Formula, Symmetry, Theory, Bulk resistivity at room temperature [μΩ-cm]
half-Heusler MgNiBi, F-43m, PBEsol + SOC, 12.0
La8As3SeS4, R-3m, r2SCAN meta-GGA, 27.0
LaZn2, Imma, r2SCAN meta-GGA, 83.0
TaMoC, P4/nmm, PBEsol + SOC, 28.0